DFT results

Calculations on the (11-20) surface of ZrMoN2 [P-6m2] (6.0 Å film) with r2SCAN yield a density of states within about 0.2 eV of the Fermi level of 0.786 states/eV per atom.
With r2SCAN, we obtain for substitutional P on the Se site (P_Se) (next to 1 Mo and 2 W) in a sheet of ordered W0.5Mo0.5SSe (on 1 of 12 sublattice sites) a lattice constant a of 3.251 Å, a lattice constant b of 5.631 Å, a height between the outermost atoms of 3.280 Å, a mean distance from the doped site to its 3 nearest neighbours of 2.430 Å and a change in area per atom of 0.105 %.